Computed values

| Compound | Space group | Case | Functional | Remark | Specific residual resistivity (dilute limit) [μΩ cm per at.%] |
|---|---|---|---|---|---|
| cubic CoSi | P213 | Re_Si center | r²SCAN + defect scattering theory | not checked against measurements; only the initial slope, as a whole at.% may add far less; may not be converged with the cell's size | 539 |